With r2SCAN, we obtain for monoclinic Pu<sub>4</sub>CdO<sub>12</sub> in C2/m a d<sub>NN</sub>(Pu–O) of 1.84 Å and a d<sub>NN</sub>(Cd–O) of 2.21 Å.
With r2SCAN, we obtain for monoclinic Cu<sub>2</sub>C<sub>5</sub>NH<sub>4</sub>SBr in Pc a d<sub>NN</sub>(Cu–Br) of 2.39 Å.
Calculations on orthorhombic ZnIr<sub>3</sub>Ca<sub>3</sub> in Cmcm with r2SCAN yield a minimum Ir–Ir interatomic distance of 2.46 Å, a d<sub>NN</sub>(Ir–Zn) of 2.56 Å and a d<sub>NN</sub>(Ca–Ir) of 2.96 Å.
Calculations on orthorhombic CaBi<sub>2</sub>O<sub>9</sub>P<sub>2</sub> in Pnma with r2SCAN yield a d<sub>NN</sub>(P–O) of 1.52 Å, a d<sub>NN</sub>(Bi–O) of 2.15 Å and a d<sub>NN</sub>(Ca–O) of 2.31 Å.
Calculations on rhombohedral Sc<sub>8</sub>Sb<sub>3</sub>PTe<sub>4</sub> in R-3m with r2SCAN yield a d<sub>NN</sub>(Sc–P) of 2.67 Å, a d<sub>NN</sub>(Sc–Sb) of 2.86 Å and a d<sub>NN</sub>(Sc–Te) of 2.97 Å.
With r2SCAN, we obtain for monoclinic AuBa<sub>2</sub>N<sub>2</sub> in C2/c a minimum N–N interatomic distance of 1.27 Å, a d<sub>NN</sub>(Ba–N) of 2.61 Å and a d<sub>NN</sub>(Ba–Au) of 3.36 Å.
With r2SCAN+U+rVV10, we obtain for NH4FeCl4 in I41/a a d<sub>NN</sub>(N–H) of 1.03 Å and a d<sub>NN</sub>(Fe–Cl) of 2.21 Å.
Calculations on Ta4PtSi in P4/mcc with r2SCAN yield a minimum Pt–Pt interatomic distance of 2.54 Å, a minimum Si–Si interatomic distance of 2.54 Å and a d<sub>NN</sub>(Ta–Si) of 2.65 Å.
Calculations on CoIr5 in Amm2 with r2SCAN yield a d<sub>NN</sub>(Co–Ir) of 2.64 Å and a minimum Ir–Ir interatomic distance of 2.65 Å.
Calculations on BaSrGaSi in Amm2 with r2SCAN yield a d<sub>NN</sub>(Ga–Si) of 2.58 Å, a d<sub>NN</sub>(Sr–Ga) of 3.34 Å and a d<sub>NN</sub>(Ba–Si) of 3.40 Å.
With r2SCAN, we obtain for Sr4Ca4Mg in I4/mmm a minimum Ca–Ca interatomic distance of 3.74 Å and a d<sub>NN</sub>(Sr–Mg) of 3.78 Å.
With r2SCAN+rVV10, we obtain for Cs3Sn2I2Cl5 in I4/mmm a d<sub>NN</sub>(Sn–Cl) of 2.77 Å, a d<sub>NN</sub>(Sn–I) of 3.16 Å and a d<sub>NN</sub>(Cs–Cl) of 3.70 Å.
With r2SCAN, we obtain for orthorhombic Al<sub>4</sub>ZnBa<sub>3</sub> in Pmmn a d<sub>NN</sub>(Zn–Al) of 2.63 Å and a d<sub>NN</sub>(Ba–Zn) of 3.25 Å.
With r2SCAN, we obtain for tetragonal GaCu<sub>7</sub>Ca<sub>2</sub> in P-4m2 a minimum Cu–Cu interatomic distance of 2.38 Å, a d<sub>NN</sub>(Cu–Ga) of 2.45 Å and a d<sub>NN</sub>(Ca–Cu) of 3.04 Å.
Calculations on rhombohedral PuRhF<sub>6</sub> in R-3 with r2SCAN yield a d<sub>NN</sub>(Rh–F) of 1.99 Å and a d<sub>NN</sub>(Pu–F) of 2.28 Å.
With r2SCAN+rVV10, we obtain for C6H5AlO6P2 in P21/c a d<sub>NN</sub>(H–O) of 0.98 Å, a d<sub>NN</sub>(H–C) of 1.08 Å, a minimum C–C interatomic distance of 1.39 Å, a d<sub>NN</sub>(P–O) of 1.51 Å and a d<sub>NN</sub>(Al–O) of 1.79 Å.
With r2SCAN+rVV10, we obtain for Rb2Cd2TeSe2 in C2/m a d<sub>NN</sub>(Cd–Se) of 2.70 Å, a d<sub>NN</sub>(Cd–Te) of 2.76 Å and a d<sub>NN</sub>(Rb–Te) of 3.56 Å.
With r2SCAN+U, we obtain for monoclinic CoK<sub>2</sub>Br<sub>2</sub>F<sub>2</sub> in C2/m a d<sub>NN</sub>(Co–F) of 1.92 Å, a d<sub>NN</sub>(K–F) of 2.57 Å and a d<sub>NN</sub>(Co–Br) of 2.73 Å.
With r2SCAN, we obtain for orthorhombic YSiO<sub>2</sub>N in Cmcm a d<sub>NN</sub>(Si–O) of 1.64 Å, a d<sub>NN</sub>(Si–N) of 1.69 Å and a d<sub>NN</sub>(Y–O) of 2.24 Å.
With r2SCAN, we obtain for triclinic Ag<sub>5</sub>PtPd<sub>4</sub> in P-1 a minimum Pd–Pd interatomic distance of 2.75 Å, a d<sub>NN</sub>(Pd–Ag) of 2.79 Å, a d<sub>NN</sub>(Pd–Pt) of 2.79 Å and a minimum Ag–Ag interatomic distance of 2.82 Å.
With r2SCAN, we obtain for Na3Ag3As2 in R-3m a d<sub>NN</sub>(Ag–As) of 2.56 Å and a d<sub>NN</sub>(Na–As) of 2.94 Å.
With r2SCAN, we obtain for La2MgPt4Si3 in P-4m2 a d<sub>NN</sub>(Pt–Si) of 2.42 Å, a d<sub>NN</sub>(Mg–Pt) of 2.57 Å and a d<sub>NN</sub>(La–Pt) of 3.26 Å.
With r2SCAN, we obtain for rhombohedral Al<sub>4</sub>AuYSi<sub>2</sub> in R-3m a d<sub>NN</sub>(Al–Si) of 2.54 Å, a d<sub>NN</sub>(Au–Al) of 2.55 Å and a d<sub>NN</sub>(Y–Si) of 2.97 Å.
Calculations on triclinic AuMnTl<sub>2</sub>Br<sub>6</sub> in P1 with r2SCAN+U+rVV10 yield a d<sub>NN</sub>(Au–Br) of 2.42 Å, a d<sub>NN</sub>(Mn–Br) of 2.47 Å and a d<sub>NN</sub>(Tl–Au) of 3.10 Å.